Formula & Symmetry & Functional & Formation energy [eV per atom] \\
\hline
Rh2FeSn & I4/mmm & PBE0 & -0.68 \\